First-principles data

crystal & symmetry & case & theory & remark & result \\
\hline
tetragonal Ag$_3$CuS$_2$ & I4$_1$/a & -1.6% biaxial strain parallel to (001) & hybrid DFT (HSE06) & doubtful & extinction coefficient at 589 nm 0.162 \\
tetragonal W$_3$MoO$_{12}$ & I4mm & ε_[100] = +1.2%, uniaxial & GW (G₀W₀@r2SCAN) & doubtful & extinction coefficient at 589 nm 0.204 \\
hexagonal Na$_2$TaVS$_4$ & P-62m & - & hybrid DFT (HSE06) & doubtful: two programs disagree under PBEsol & extinction coefficient at 589 nm 1.059 \\
tetragonal Ta$_2$VO$_6$ & P4$_2$/mnm & - & DFT (r2SCAN) & not the ground state; doubtful: two programs disagree under PBEsol & extinction coefficient at 589 nm 0.701; extinction coefficient at 193 nm 1.260 \\
trigonal Ca$_3$In$_3$Sn$_2$VO$_{14}$ & P321 & - & DFT (PBEsol) & doubtful & extinction coefficient at 589 nm 0.381 \\
monoclinic In$_3$PAsSb & Pm & - & DFT (PBEsol) & doubtful & extinction coefficient at 589 nm 1.531 \\
cubic AuZn$_5$ & F-43m & - & DFT-LDA & doubtful & extinction coefficient at 589 nm 5.980 \\
tetragonal Ru$_2$PO$_5$ & I4$_1$/amd & - & DFT (r2SCAN) & - & extinction coefficient at 589 nm 0.674; refractive index at 193 nm 2.395; extinction coefficient at 193 nm 0.796 \\
tetragonal BaCu$_2$GeS$_4$ & I-42m & - & DFT (r2SCAN) & doubtful: two programs disagree under PBEsol & extinction coefficient at 589 nm 0.202; refractive index at 193 nm 2.486 \\
monoclinic Li$_4$CdN$_2$ & C2/m & +2.4% (0001) biaxial strain, out-of-plane dimension fixed & hybrid DFT (HSE06) & doubtful & extinction coefficient at 589 nm 0.000 \\
InS & Pnnm & - & DFT (r2SCAN) & doubtful & extinction coefficient at 589 nm 0.033 \\
monoclinic As$_4$Se$_2$S$_3$ & C2/c & ε_[100] = -2.4%, uniaxial & MGGAC & doubtful & extinction coefficient at 589 nm 0.359 \\
orthorhombic AlBiSe & Pnma & at the lattice parameters of AlBiTe & hybrid DFT (HSE06) & doubtful & extinction coefficient at 589 nm 0.428 \\
KBaHgSb & P4/nmm & - & N12-SX & doubtful & extinction coefficient at 589 nm 1.973 \\
orthorhombic MgCd$_3$Se$_2$Te$_2$ & Cmm2 & - & mBJ & doubtful & extinction coefficient at 589 nm 0.056 \\
tetragonal Al$_7$N$_2$P$_5$ & I-4m2 & - & hybrid DFT (HSE06) & doubtful & extinction coefficient at 589 nm 0.050 \\
orthorhombic In$_4$AlP$_4$Sb & Imm2 & under 4 GPa pressure & hybrid DFT (HSE06) & doubtful & extinction coefficient at 589 nm 0.182; refractive index at 193 nm 1.578 \\